Simulation summary

According to HSE06, GaInS₃ (Cmc2₁, No. 36) has a clamped-ion dielectric permittivity ε(∞) of 5.71, a refractive index n of 2.39, a birefringence δ of 0.283, a reflectivity below the band gap of 0.168 and an electronic contribution to the polarizability of 16.2 Å³ per formula unit.
According to HSE06, BaS₂ (C2/c, No. 15) has a clamped-ion dielectric permittivity ε(∞) of 4.47, a refractive index n of 2.11, a birefringence δ of 0.316, a reflectivity below the band gap of 0.128 and an electronic contribution to the polarizability of 11.2 Å³ per formula unit.